amorphous HfO2 with 6.7 OH per nm², Zr atom (in C9H17N2Zr; bonded to 2 N and 5 C, and to 2 O of the surface) of the adsorbed product of the step O-H* + ZrCp(NMe2)3 → O-Zr(C5H5)(NMe2)2* + HNMe2, coverage 0.84 per nm²
functional: r2SCAN ΔSCF on r2SCAN+rVV10 geometries
remark: not checked against measurements; one small patch, and a learned potential made the glass; the product may have lower forms; less sure for a transition metal in a compound
Zr 3d5/2 core-level binding-energy shift relative to Zr bonded to 3 N and 5 C in gaseous ZrCp(NMe2)3: -0.01 eV
initial-state part of the Zr 3d5/2 shift (relative to Zr bonded to 3 N and 5 C in gaseous ZrCp(NMe2)3): 0.72 eV
final-state (screening) part of the Zr 3d5/2 shift (relative to Zr bonded to 3 N and 5 C in gaseous ZrCp(NMe2)3): -0.73 eV